Calculated properties

Task: estimate the LDA result for rutile-structured TiO2 with Ti-site co-substitution of 2 Zn and 4 Sb per 12-f.u. supercell (lowest arrangement found, stress-free, space group Cmmm, the ideal rutile cell's axes a ≤ b, single domain at 0 K and fixed strain) (remark: the same calculation in r2SCAN+rVV10 missed its lab check; undoped rutile TiO2 comes out much too soft).
Answer: average static permittivity ⟨ε_s⟩ 27.5, static k-value in the a direction 22.8, static κ along the b axis 22.8 and static ε_r along c 36.8

Task: estimate the GGA-PBEsol result for CaTiO3 in the perovskite structure with 6 Nd and 6 Al substituting for Ca and Ti, respectively, per 8 f.u. (SQS (one configuration), zero-stress relaxation, SG Pm, pseudocubic a ≤ b ≤ c, single domain at 0 K, constant strain (clamped)) (remark: the same calculation in r2SCAN+rVV10 missed its lab check; r2SCAN+rVV10 overestimates undoped CaTiO3's permittivity).
Answer: average static permittivity ⟨ε_s⟩ 27.9, static k-value in the a direction 32.3, static κ along the b axis 26.0 and static ε_r along c 25.4

Task: estimate the r²SCAN result for ZrO2:Y,V (6.25 and 6.25 cat%, respectively) in the monoclinic P21/c phase (zero stress, one Zr28Y2V2O64 special quasirandom structure (SQS)).
Answer: average clamped static dielectric constant 21.9, lowest principal clamped static permittivity ε^S 17.0, intermediate principal low-frequency dielectric constant at constant strain, ionic plus electronic 23.0 and largest eigenvalue of the static dielectric tensor at fixed strain 25.6

Task: estimate the LDA result for halite-structure MgO with 2 Hf and 2 vacancies on the Mg sublattice per 16 formula units (lowest-energy ordering found, zero-stress cell, space group C2/m, pseudocubic lattice parameters a ≤ b ≤ c, single domain at 0 K under fixed strain) (remark: the same calculation in r2SCAN+rVV10 missed its lab check; r2SCAN+rVV10 misses the rise in permittivity seen in real (Be,Mg)O films).
Answer: average static permittivity ⟨ε_s⟩ 12.2, static k-value in the a direction 10.2, static κ along the b axis 13.2 and static ε_r along c 13.2

Q: What does GGA-PBEsol give for rutile-structured TiO2 with Ti-site co-substitution of 1 Be and 1 W per 16-f.u. supercell (energetically most favorable arrangement found, no external stress, P1 space group, axes of the rutile parent cell with a ≤ b, single-domain fixed-cell response at 0 K) (remark: the same calculation in r2SCAN+rVV10 missed its lab check; the rutile cell is partly reconstructed; the rutile cell can't hold a distortion that may lower it; the cell is polar, so this may be a frozen ferroelectric's response; undoped rutile TiO2 comes out much too soft)?
A: The average static permittivity ⟨ε_s⟩ is 166, the static k-value in the a direction is 112, the static κ along the b axis is 135 and the static ε_r along c is 249.

Q: What does r²SCAN give for Lu-substituted m-phase HfO2 (P21/c) with a Lu cation fraction of 6.25% and a compensating O-vacancy fraction of 1.56% (-2% biaxial strain relative to the polar phase's (111) plane, lowest-energy orientation for this phase, one Hf30Lu2O63 SQS cell) (remark: not checked against measurements; the monoclinic phase is strongly distorted)?
A: The average clamped static dielectric constant is 20.7, the ε_r,⊥ (static, clamped), long axis ~55° and twofold axis ~55° to the film's normal, normal within its acute angle is 20.6, the ε_∞ (mean) is 4.50, the lowest principal clamped static permittivity ε^S is 15.0, the intermediate principal low-frequency dielectric constant at constant strain, ionic plus electronic is 20.4 and the largest eigenvalue of the static dielectric tensor at fixed strain is 26.8.

Q: What does LDA give for anatase TiO2 co-doped with 4 Mg and 8 Sb on Ti sites per 12 formula units (most stable arrangement identified, unstressed, Cm (No. 8), ideal anatase frame with a ≤ b, mechanically clamped monodomain at 0 K) (remark: the same calculation in r2SCAN+rVV10 missed its lab check)?
A: The average static permittivity ⟨ε_s⟩ is 9.14, the static k-value in the a direction is 9.45, the static κ along the b axis is 9.73 and the static ε_r along c is 8.24.

Task: estimate the LDA result for HfO2:Ba,Ta (6.25 and 12.5 cat%, respectively) in the monoclinic P21/c phase (zero stress, one Hf26Ta4Ba2O64 special quasirandom structure (SQS)).
Answer: average clamped static dielectric constant 20.1, lowest principal clamped static permittivity ε^S 15.8, intermediate principal low-frequency dielectric constant at constant strain, ionic plus electronic 21.5 and largest eigenvalue of the static dielectric tensor at fixed strain 22.9

Task: estimate the GGA-PBEsol result for perovskite SrTiO3 with 1 Pb for Sr in 8 formula units (stress-free, space group R3, pseudocubic axes a ≤ b ≤ c, single domain at 0 K and fixed strain) (remark: the same calculation in r2SCAN+rVV10 missed its lab check; a very soft mode makes the permittivity uncertain along one axis; the cell is polar, so this may be a frozen ferroelectric's response; omits the quantum motion that keeps real SrTiO3 non-polar).
Answer: average static permittivity ⟨ε_s⟩ 177, static k-value in the a direction 177, static κ along the b axis 177 and static ε_r along c 177

Task: estimate the GGA-PBEsol result for Hf0.5Zr0.5O2:Sr,Ta (3.12 and 6.25 cat%, respectively) in the monoclinic P21/c phase (zero stress, one Zr15Hf14Ta2SrO64 special quasirandom structure (SQS)).
Answer: average clamped static dielectric constant 20.2, lowest principal clamped static permittivity ε^S 16.2, intermediate principal low-frequency dielectric constant at constant strain, ionic plus electronic 21.1 and largest eigenvalue of the static dielectric tensor at fixed strain 23.2

Q: What does LDA give for gadolinium–germanium co-doped tetragonal Hf0.5Zr0.5O2 (P42/nmc), on 6.25% and 3.12% of cation sites respectively, with 1.56% of O sites vacant as compensation (zero stress, one Zr15Hf14Gd2GeO63 special quasirandom structure (SQS)) (remark: the same calculation in r2SCAN+rVV10 missed its lab check)?
A: The average clamped static dielectric constant is 33.5, the lowest principal clamped static permittivity ε^S is 22.7, the intermediate principal low-frequency dielectric constant at constant strain, ionic plus electronic is 36.4 and the largest eigenvalue of the static dielectric tensor at fixed strain is 41.5.

Task: estimate the LDA result for anatase TiO2 with 1 Nd for Ti and 1 interstitial H in 16 formula units (lowest arrangement found, stress-free, space group Pm, the ideal anatase cell's axes a ≤ b, single domain at 0 K and fixed strain) (remark: the same calculation in r2SCAN+rVV10 missed its lab check).
Answer: average static permittivity ⟨ε_s⟩ 38.2, static k-value in the a direction 42.8, static κ along the b axis 46.9 and static ε_r along c 24.9

Q: What does r²SCAN give for the polar orthorhombic Pca21 phase of ZrO2 in which aluminum replaces 6.25% of the cations, filling consecutive cation planes normal to c one at a time, and 1.56% of the oxygen atoms are removed for charge balance (no external stress, supercell composition Zr30Al2O63)?
A: The average clamped static dielectric constant is 26.4, the static k value along the long a-axis at fixed strain is 21.4, the low-frequency dielectric constant along [010], clamped cell is 28.0 and the clamped static relative permittivity along the polar axis c is 29.9.

Task: estimate the HSE06 result for La:HfO2 (polar Pca2_1, 12.5% cation substitution, adjacent cation planes ⊥ a filled in sequence, compensating vacancies on 3.12% of O sites) (no external stress, supercell composition Hf28La4O62).
Answer: average clamped static dielectric constant 23.4, static k value along the long a-axis at fixed strain 20.2, low-frequency dielectric constant along [010], clamped cell 24.9 and clamped static relative permittivity along the polar axis c 25.1

Task: estimate the GGA-PBEsol result for tetragonal (P42/nmc) HfO2 co-doped with 9.38 at.% Y and 9.38 at.% V (cation basis) (zero stress, one Hf26Y3V3O64 special quasirandom structure (SQS)) (remark: the same calculation in r2SCAN+rVV10 missed its lab check; the tetragonal cell is distorted, and is tetragonal only on average; the cell is held, and may deform if free).
Answer: average clamped static dielectric constant 38.7, lowest principal clamped static permittivity ε^S 24.9, intermediate principal low-frequency dielectric constant at constant strain, ionic plus electronic 42.1 and largest eigenvalue of the static dielectric tensor at fixed strain 49.2

Q: What does r2SCAN+rVV10 with PBEsol's Born charges and ε∞ give for a (001)-stacked superlattice of perovskite-structured CaTiO3 and CaHfO3 ((1/1) cation-plane superlattice, fully relaxed to zero stress, SG P21, pseudocubic setting a ≤ b, single-domain, 0 K, constant strain) (remark: this method missed its lab check; the cell is polar, so this may be a frozen ferroelectric's response; r2SCAN+rVV10 overestimates undoped CaTiO3's permittivity)?
A: The average static permittivity ⟨ε_s⟩ is 45.4, the cross-plane static dielectric constant κ is 39.3, the static k-value in the a direction is 55.4, the static κ along the b axis is 41.5 and the static ε_r along c is 39.3.

Task: estimate the GGA-PBEsol result for bismuth- and fluorine-doped TiO2 anatase (1 Bi in place of titanium and 1 F in place of oxygen in 16 formula units) (minimum-energy configuration found, unstressed, SG Pm, ideal anatase axes a ≤ b, single-domain, T = 0 K, clamped strain) (remark: the same calculation in r2SCAN+rVV10 missed its lab check; functionals give different space groups; the cell is polar, so this may be a frozen ferroelectric's response).
Answer: average static permittivity ⟨ε_s⟩ 47.9, static k-value in the a direction 60.9, static κ along the b axis 54.5 and static ε_r along c 28.2

Q: What does GGA-PBEsol give for Ruddlesden-Popper Sr5Ti4O13 with 2 K for Sr and 2 Ta for Ti in 2 formula units (lowest arrangement found, stress-free, space group C2, the ideal Ruddlesden-Popper cell's axes a ≤ b, single domain at 0 K and fixed strain) (remark: the same calculation in r2SCAN+rVV10 missed its lab check; a very soft mode makes the permittivity uncertain along one axis; functionals disagree over twofold along one direction; the cell is polar, so this may be a frozen ferroelectric's response)?
A: The average static permittivity ⟨ε_s⟩ is 391, the static k-value in the a direction is 560, the static κ along the b axis is 590 and the static ε_r along c is 26.1.

Q: What does r2SCAN+rVV10 give for monoclinic (P21/c) Hf0.5Zr0.5O2 with Mg on 3.12% of the cation sites, compensating vacancies on 1.56% of the O sites and uncompensated vacancies on 1.56% of the O sites (stress-free, one quasi-random Zr16Hf15MgO62 cell) (remark: not checked against measurements)?
A: The average clamped static dielectric constant is 18.3, the ε_∞ (mean) is 4.84, the lowest principal clamped static permittivity ε^S is 15.1, the intermediate principal low-frequency dielectric constant at constant strain, ionic plus electronic is 19.1 and the largest eigenvalue of the static dielectric tensor at fixed strain is 20.6.

Q: What does r²SCAN give for Ca-doped polar orthorhombic Hf0.25Zr0.75O2 (Pca2₁) with Ca on 6.25% of cation sites and charge-compensating vacancies on 3.12% of O sites (zero stress, one Zr23Hf7Ca2O62 special quasirandom structure (SQS))?
A: The average clamped static dielectric constant is 24.7, the static k value along the long a-axis at fixed strain is 21.3, the low-frequency dielectric constant along [010], clamped cell is 25.3 and the clamped static relative permittivity along the polar axis c is 27.5.

Task: estimate the GGA-PBEsol result for ZrO2:Si,Ce (3.12 and 3.12 cat%, respectively) in the monoclinic P21/c phase (zero stress, one Zr30SiCeO64 special quasirandom structure (SQS)).
Answer: average clamped static dielectric constant 20.4, lowest principal clamped static permittivity ε^S 17.3, intermediate principal low-frequency dielectric constant at constant strain, ionic plus electronic 20.8 and largest eigenvalue of the static dielectric tensor at fixed strain 23.0

Task: estimate the LDA result for tetragonal (P42/nmc) HfO2 with Sc on 3.12% of the cation sites and P on 3.12% of the cation sites (stress-free, one quasi-random Hf30ScPO64 cell) (remark: the same calculation in r2SCAN+rVV10 missed its lab check; the cell is held, and may deform if free; linear only in small fields).
Answer: average clamped static dielectric constant 43.6, lowest principal clamped static permittivity ε^S 23.9, intermediate principal low-frequency dielectric constant at constant strain, ionic plus electronic 52.4 and largest eigenvalue of the static dielectric tensor at fixed strain 54.5

Task: estimate the LDA result for BaTiO3 in the perovskite structure with 1 Na and 1 Ta substituting for Ba and Ti, respectively, per 8 f.u. (one SQS model, zero stress, Cm phase, pseudocubic setting a ≤ b ≤ c, monodomain state at 0 K, mechanically clamped) (remark: the same calculation in r2SCAN+rVV10 missed its lab check; the cell is polar, so this may be a frozen ferroelectric's response).
Answer: average static permittivity ⟨ε_s⟩ 75.9, static k-value in the a direction 80.5, static κ along the b axis 80.5 and static ε_r along c 66.9

Q: What does r2SCAN+rVV10 with PBEsol's Born charges and ε∞ give for rutile-structured TiO2 with Ti-site co-substitution of 1 Bi and 1 Ta per 16-f.u. supercell (energetically most favorable arrangement found, no external stress, P1 space group, axes of the rutile parent cell with a ≤ b, single-domain fixed-cell response at 0 K) (remark: this method missed its lab check; the rutile cell can't hold a distortion that may lower it; a very soft mode makes the permittivity uncertain along one axis; functionals disagree on how polar it is; the cell is polar, so this may be a frozen ferroelectric's response; undoped rutile TiO2 comes out much too soft)?
A: The average static permittivity ⟨ε_s⟩ is 302, the static k-value in the a direction is 195, the static κ along the b axis is 204 and the static ε_r along c is 510.

Task: estimate the r2SCAN+rVV10 with PBEsol's Born charges and ε∞ result for anatase TiO2 co-doped with 1 In and 1 P on Ti sites per 16 formula units (minimum-energy configuration found, unstressed, SG Pm, ideal anatase axes a ≤ b, single-domain, T = 0 K, clamped strain) (remark: this method missed its lab check; the cell is polar, so this may be a frozen ferroelectric's response).
Answer: average static permittivity ⟨ε_s⟩ 56.7, static k-value in the a direction 86.5, static κ along the b axis 60.3 and static ε_r along c 23.2

Task: estimate the r2SCAN+rVV10 result for aluminum–yttrium co-doped tetragonal HfO2 (P42/nmc), on 3.12% and 3.12% of cation sites respectively, with 1.56% of O sites vacant as compensation (zero stress, one Hf30AlYO63 special quasirandom structure (SQS)) (remark: this method missed its lab check; the tetragonal cell is distorted, and is tetragonal only on average).
Answer: average clamped static dielectric constant 31.2, lowest principal clamped static permittivity ε^S 18.6, intermediate principal low-frequency dielectric constant at constant strain, ionic plus electronic 36.0 and largest eigenvalue of the static dielectric tensor at fixed strain 39.1

Q: What does HSE06 give for HfO2:Ca,Ta (6.25 and 12.5 cat%, respectively) in the monoclinic P21/c phase (zero stress, one Hf26Ta4Ca2O64 special quasirandom structure (SQS))?
A: The average clamped static dielectric constant is 17.9, the lowest principal clamped static permittivity ε^S is 14.8, the intermediate principal low-frequency dielectric constant at constant strain, ionic plus electronic is 18.6 and the largest eigenvalue of the static dielectric tensor at fixed strain is 20.3.

Task: estimate the r2SCAN+rVV10 result for ZrO2:(Sr,Nb) in the polar Pca2₁ phase, on 3.12% and 6.25% of cation sites respectively (zero stress, one Zr29Nb2SrO64 special quasirandom structure (SQS)).
Answer: average clamped static dielectric constant 26.4, static k value along the long a-axis at fixed strain 22.5, low-frequency dielectric constant along [010], clamped cell 28.7 and clamped static relative permittivity along the polar axis c 27.8

Q: What does r²SCAN give for ZrO2 in the tetragonal P42/nmc structure with 1.56% N and 1.56% H on the anion sublattice (no external stress, supercell composition Zr32O62NH) (remark: the same calculation in r2SCAN+rVV10 missed its lab check)?
A: The average clamped static dielectric constant is 54.9, the lowest principal clamped static permittivity ε^S is 18.7, the intermediate principal low-frequency dielectric constant at constant strain, ionic plus electronic is 69.7 and the largest eigenvalue of the static dielectric tensor at fixed strain is 76.2.

Task: estimate the GGA-PBEsol result for polar o-phase ZrO2 (Pca2_1) doped with Mg on 3.12% of cation sites, with 1.56% of the O sites vacant for charge compensation and a further 3.12% vacant uncompensated (zero stress, one Zr31MgO61 special quasirandom structure (SQS)) (remark: not checked against measurements).
Answer: average clamped static dielectric constant 28.1, ε_∞ (mean) 5.89, static k value along the long a-axis at fixed strain 23.4, low-frequency dielectric constant along [010], clamped cell 29.8 and clamped static relative permittivity along the polar axis c 31.2

Task: estimate the GGA-PBEsol result for Ag-substituted m-phase HfO2 (P21/c) with an Ag cation fraction of 6.25% and a compensating O-vacancy fraction of 4.69% (zero stress, one Hf30Ag2O61 special quasirandom structure (SQS)).
Answer: average clamped static dielectric constant 17.6, lowest principal clamped static permittivity ε^S 15.1, intermediate principal low-frequency dielectric constant at constant strain, ionic plus electronic 18.4 and largest eigenvalue of the static dielectric tensor at fixed strain 19.3

Task: estimate the GGA-PBEsol result for HfO2:Y,Mo (12.5 and 6.25 cat%, respectively) in the monoclinic P21/c phase (zero stress, one Hf26Y4Mo2O64 special quasirandom structure (SQS)).
Answer: average clamped static dielectric constant 20.0, lowest principal clamped static permittivity ε^S 16.0, intermediate principal low-frequency dielectric constant at constant strain, ionic plus electronic 21.0 and largest eigenvalue of the static dielectric tensor at fixed strain 23.2